DFT results

When Si₁₅AsSe₁₆S₁₆ (P1) is calculated with vdW-DF3-opt2, the ρ is 3.20 g/cm³ and the signed distance to the hull of all other phases (positive above) is 41 meV/atom.

When CsCd₄As₃ (P4/mmm) is calculated with r2SCAN+rVV10, the ρ is 6.14 g/cm³, the signed distance to the hull of all other phases (positive above) is -12 meV/atom and the atomisation energy per atom is 2.27 eV/atom.

When Fr₃K₂CuSb₂ (R3̄m) is calculated with r2SCAN+rVV10, the mean atomic volume is 40.5 Å³/atom.

When Ta₂VO₃(AsO₄)₃ (P2/c) is calculated with HSE06 hybrid DFT, the theoretical fundamental gap including spin–orbit effects is 3.56 eV.

We ran r2SCAN meta-GGA on the (010) surface plane of SrAu₂SnSe₄ (C222₁) and found that its γ_surf is 0.30 J m⁻².

When Sc₃HfN₄ (R3̄m) is calculated with r2SCAN meta-GGA, the mean atomic volume is 11.4 Å³/atom.

We ran r2SCAN meta-GGA on Nb₁₁RuSi₂₄ (C222) and found that its bulk modulus K is 186 GPa.

When Ir₂Si₃S₃ (R3̄) is calculated with HSE06 hybrid DFT, the theoretical bandgap is 1.77 eV.